{"formula": "In2CrS4", "sg": "Imma", "case": "element: Cr", "xc": "r²SCAN+U+V (U and V by linear response)", "largest atomic magnetic moment from r²SCAN+U+V [μB]": 3.54}
{"formula": "SrCrF4", "sg": "I4/mcm, No. 140", "case": "element: Cr", "xc": "r²SCAN+U+V (U and V by linear response)", "largest atomic magnetic moment from r²SCAN+U+V [μB]": 3.11}